Simulation summary

freestanding anatase (I41/amd) TiO2 (101) slab with 6 cation layers, 2×1 cell, bare, doped with 1 Al for Ti and 1 interstitial H per 39 Å² cell, dopants in the middle layers | r2SCAN+rVV10 (remark: not checked against measurements) | mean effective co-ordination number of aluminum 5.9 | average length of the bonds formed by aluminum 1.896 Å | average Bader charge on the aluminum atoms 2.53 e | shortest Al–H distance 2.28 Å | mean bond-vector change far from the dopant atoms 0.01 Å